Simulation summary

r²SCAN predicts that Sc₂MgIr₄Al [P4/mmm, no. 123] has a main component V_zz of the EFG tensor at Mg of 0.10 ×10²¹ V/m², an EFG asymmetry (Mg) of 0.00, a magnitude of e²qQ/h at the Mg site of 0.486 MHz, a highest pure quadrupole resonance frequency of magnesium of 0.146 MHz, a main component V_zz of the EFG tensor at Al of -0.05 ×10²¹ V/m² and an EFG asymmetry (Al) of 0.00.